| compound | symmetry | system | functional | result |
|---|---|---|---|---|
| Tl2HgSiSe4 | I-42m | at 1 GPa | DFT (LDA) | calculated direct band gap 0.337 eV |
| cubic Rb2CaMgF6 | Fm-3m, No. 225 | - | HISS | calculated direct band gap 10.36 eV; VRH shear modulus G 36.46 GPa; Hill-averaged Young's modulus 91.62 GPa; elastic modulus C11 123.1 GPa; elastic modulus C12 32.51 GPa; elastic modulus C44 31.53 GPa |
| cubic Mg2GeS4 | Fd-3m, No. 227 | - | DFT-PBEsol | ΔHf -0.9 eV atom⁻¹ |
| tetragonal La2NBi | P4/nmm, No. 129 | - | MACE-MPA-0 (machine-learned potential) | lowest optical phonon frequency at Γ (imaginary shown as negative) 36.01 cm^-1 |